crystal	symmetry	functional	result
AlFeMn	P6_3/mmc	r2SCAN+rVV10	hyperbolic window width ΔE 0.00 eV; metric chroma (C*) 3; CIE 1976 lightness (L*) 77; CIE a* 0.00; color coordinate b* 3; lowest of the three principal plasma energies 4.62 eV
chalcopyrite SnBeAs2	I-42d	HSE06	total magnetic moment per atom 0.00 μ_B/atom
ScZn2SbO6	R3	r2SCANh, of the electrons alone, at long wavelengths	refractive index anisotropy (Δn) 0.030; refractive index 1.999
KAlTe2	I4/mcm	AMSET without the carriers' screening of phonons (r2SCAN's bands fitted to HSE06's, with spin-orbit coupling)	ratio of POP to total scattering rate for holes in the pristine crystal at T = 600 K 96 %; p-type power factor anisotropy at 600 K (AMSET, best-axis peak over worst-axis value at the same doping) 1.3; maximum p-type power factor along the best axis at 600 K from AMSET 11.6 μW/(cm K²); AMSET electrical conductivity at 600 K for a hole concentration of 10¹⁹ cm⁻³ 10 S/cm; μh (p = 10¹⁹ cm⁻³, 600 K, AMSET) 6 cm²/(V s)